DFT results

Calculations on Mn1 Ni2 Pd1 (No. 123) with PBEsol yield a lattice parameter along the a axis of 3.642 angstrom and a unit-cell parameter c of 3.619 angstrom.